DFT results

Crystal & Space group & Case & Functional & IP [eV] \\
\hline
NaBeAs & P63/mmc & (11-20) surface, 9.6 Å film & DFT (PBE) & 4.42 \\